First-principles data

DD-PBE0 on HSE06 geometries run on 4H-silicon carbide, O–Ti defect pair (O_i–Ti_Si), 4H polytype, charge +1, spin 1/2, on the quasi-cubic site of Si, about Cs symmetry, nucleus: Si with 4 C at 1.87 to 1.91 Å, 4.75 Å from the atom with the most spin (remark: the isotropic part lacks core polarization) finished: isotropic hyperfine constant a(²⁹Si) = -16.5 MHz, anisotropic part b of the silicon-29 hyperfine interaction (where A∥ = a + 2b) = -3.44 MHz
DD-PBE0 on HSE06 geometries run on diamond cubic Si in Fd-3m, Bi on Si's site next to C on Si's site, charge 0, spin 1/2, about C3v symmetry, nucleus: Si with 4 Si at 2.35 to 2.36 Å, 5.6 Å from the atom with the most spin, mean of 3 alike (remark: the isotropic part lacks core polarization) finished: isotropic hyperfine constant a(²⁹Si) = -18.0 MHz, anisotropic part b of the silicon-29 hyperfine interaction (where A∥ = a + 2b) = -0.69 MHz
DD-PBE0 on HSE06 geometries run on zinc-blende SiGe in F-43m, Ni on Si's site, an ordered alloy, charge +1, spin 1/2, about C3v symmetry, nucleus: Si with 4 Ge at 2.40 to 2.41 Å, 3.91 Å from the atom with the most spin, mean of 3 alike (remark: sensitive to the k-mesh; rough, as it's sensitive to the k-mesh; the isotropic part lacks core polarization) finished: isotropic hyperfine constant a(²⁹Si) = -6.47 MHz, anisotropic part b of the silicon-29 hyperfine interaction (where A∥ = a + 2b) = -2.12 MHz
r2SCAN on HSE06 geometries run on beta-silicon nitride, P–Ge defect pair (PSi–GeSi), charge 0, spin 1/2, about C1 symmetry, nucleus: Si with 4 N at 1.74 Å, 4.52 Å from the atom with the most spin (remark: this charge is never the stable one; the isotropic part lacks core polarization) finished: isotropic hyperfine constant a(²⁹Si) = -16.3 MHz, anisotropic part b of the silicon-29 hyperfine interaction (where A∥ = a + 2b) = -0.91 MHz
PBEsol on HSE06 geometries run on sinoite (disilicon dinitride oxide), B–Al defect pair (BSi–AlSi), charge +1, spin 3/2, about C1 symmetry, nucleus: Si with 1 O at 1.60 Å and 3 N at 1.70 to 1.77 Å, 3.45 Å from the atom with the most spin (remark: the isotropic part lacks core polarization) finished: isotropic hyperfine constant a(²⁹Si) = 5.75 MHz, anisotropic part b of the silicon-29 hyperfine interaction (where A∥ = a + 2b) = 0.12 MHz
HSE06 run on α-quartz silica, N–Hf defect pair (NO–HfSi), charge +1, spin 1, about C1 symmetry, nucleus: Si with 3 O at 1.59 to 1.60 Å and 1 N at 1.81 Å, 1.81 Å from the atom with the most spin (remark: the isotropic part lacks core polarization) finished: isotropic hyperfine constant a(²⁹Si) = 28.8 MHz, anisotropic part b of the silicon-29 hyperfine interaction (where A∥ = a + 2b) = -0.88 MHz
HSE06 run on ZrSiO4 in I41/amd, vacancy of O next to interstitial H, charge -2, spin 1/2, about C1 symmetry, nucleus: Si with 3 O at 1.70 to 1.72 Å, 2.75 Å from the atom with the most spin (remark: the isotropic part lacks core polarization) finished: isotropic hyperfine constant a(²⁹Si) = 60.1 MHz, anisotropic part b of the silicon-29 hyperfine interaction (where A∥ = a + 2b) = -4.56 MHz
DD-PBE0 on HSE06 geometries run on hafnon (hafnium silicate), N–N defect pair (NO–NO), charge +1, spin 1/2, about C1 symmetry, nucleus: Si with 3 O at 1.62 Å and 1 N at 1.76 Å, 2.56 Å from the atom with the most spin (remark: a lower, rearranged state exists; the isotropic part lacks core polarization) finished: isotropic hyperfine constant a(²⁹Si) = -62.7 MHz, anisotropic part b of the silicon-29 hyperfine interaction (where A∥ = a + 2b) = -6.68 MHz